Simulation summary

Task: estimate the PET-OMat-S (machine-learned potential) result for P incorporated on the Se sublattice in PtLa$_4$SeS$_2$ (space group #10) (1 in 4).
Answer: substitution energy E$_{sub}$ 0.75 eV

Q: What does r2SCAN meta-GGA give for a substitutional Cl impurity (site 1 of 3) in open-framework Si (Si24) (1 in 60)?
A: The substitution energy E$_{sub}$ is 2.04 eV.

Q: What does DFT-LDA give for P incorporated on the As sublattice in a sheet of Ni$_5$AsTe$_2$ (1 in 4)?
A: The substitution energy E$_{sub}$ is -0.66 eV.

Q: What does r2SCAN meta-GGA give for Cr incorporated on the In sublattice in ZnGaInO$_4$ (space group #160) (1 in 4)?
A: The substitution energy E$_{sub}$ is -1.07 eV.

Q: What does GGA-PBEsol give for Cu incorporated on the Mo sublattice in D019 Ir$_3$Mo (1 in 6)?
A: The substitution energy E$_{sub}$ is 1.67 eV.

Task: estimate the rSCAN result for Si substituting for C in Ti2TlC (space group P63/mmc) (1 in 8) (remark: doubtful: it includes the strain energy of another functional's geometry).
Answer: substitution energy E$_{sub}$ 3.05 eV

Task: estimate the AM05 result for Sr incorporated on the La sublattice in ScLaC (space group #59) (1 in 12) (remark: doubtful: it includes the strain energy of another functional's geometry).
Answer: substitution energy E$_{sub}$ 0.39 eV

Q: What does PET-OMat-S (machine-learned potential) give for Ta incorporated on the Ti sublattice in NiAs-type TiS (1 in 18)?
A: The substitution energy E$_{sub}$ is 1.32 eV.

Q: What does r²SCAN+rVV10 give for Au incorporated on the Hf sublattice (13-fold site) in Hf$_3$Te$_2$ (space group #139) (1 in 15)?
A: The substitution energy E$_{sub}$ is 0.83 eV.

Task: estimate the GGA-PBEsol result for Sb incorporated on the Ge sublattice in Au$_3$LaGe (space group #1) (1 in 7).
Answer: substitution energy E$_{sub}$ 0.20 eV

Q: What does r2SCAN meta-GGA give for Au incorporated on the Cu sublattice in CuMg$_5$O$_6$ (space group #12) (1 in 4)?
A: The substitution energy E$_{sub}$ is 3.05 eV.

Task: estimate the r2SCAN meta-GGA result for P substituting for Se (site 1 of 2) in Zn5SSe2Te2 (space group Cm) (1 in 6).
Answer: substitution energy E$_{sub}$ 1.81 eV

Q: What does vdW-DF3-opt1 give for Li substituting for P (site 4 of 5) in BeP2 (space group C2/c) (1 in 32) (remark: doubtful: it includes the strain energy of another functional's geometry)?
A: The substitution energy E$_{sub}$ is 1.85 eV.

Task: estimate the r2SCAN meta-GGA result for Bi incorporated on the In sublattice in InZr$_2$N MAX phase (1 in 8).
Answer: substitution energy E$_{sub}$ 0.61 eV

Task: estimate the r2SCAN meta-GGA result for N incorporated on the O sublattice (site 1 of 3) in CdO (space group #160) (1 in 12).
Answer: substitution energy E$_{sub}$ 4.76 eV

Task: estimate the MACE-MPA-0 (machine-learned potential) result for Ga incorporated on the Al sublattice in AlIr$_3$V$_2$ (space group #123) (1 in 4).
Answer: substitution energy E$_{sub}$ 0.94 eV

Task: estimate the r2SCAN meta-GGA result for O incorporated on the C sublattice (next to 2 Hf and 4 Zr) in Zr$_6$HfC$_2$N$_5$ (space group #44) (1 in 4).
Answer: substitution energy E$_{sub}$ -2.98 eV

Q: What does GGA-PBEsol give for Ru substituting for Ir (next to 2 Fe, 8 Ir and 2 Pt) in FeIr6Pt (space group P4/mmm) (1 in 24) (remark: doubtful)?
A: The substitution energy E$_{sub}$ is -0.41 eV.

Task: estimate the GGA-PBEsol result for Hf substituting for Cu in Cu3N (space group Pm-3m) (1 in 24) (remark: doubtful).
Answer: substitution energy E$_{sub}$ -0.45 eV

Task: estimate the GGA-PBEsol result for Au incorporated on the Ag sublattice in AgY$_4$ (space group #87) (1 in 5).
Answer: substitution energy E$_{sub}$ -1.09 eV

Task: estimate the GGA-PBEsol result for B substituting for N (next to 3 Nb and 3 Zr) in HfZrNb2N4 (space group P-6m2) (1 in 16).
Answer: substitution energy E$_{sub}$ 2.30 eV

Q: What does r²SCAN+rVV10 give for Cl incorporated on the Se sublattice (site 2 of 5) in ZnCd$_7$Se$_5$Te$_3$ (space group #6) (1 in 10) (remark: doubtful: it includes the strain energy of another functional's geometry)?
A: The substitution energy E$_{sub}$ is 0.60 eV.

Task: estimate the GGA-PBEsol result for Er substituting for Al (site 2 of 5) in Ga3Al5N7P (space group P3m1) (1 in 15).
Answer: substitution energy E$_{sub}$ 0.20 eV

Task: estimate the HSE06 hybrid DFT result for vanadium incorporated on the Cr sublattice in CrTi (space group #194) (1 in 18) (remark: doubtful: the cells may differ in a second way, such as a distortion that only some of them made, so their differences needn't come from the stated change).
Answer: substitution energy E$_{sub}$ -1.03 eV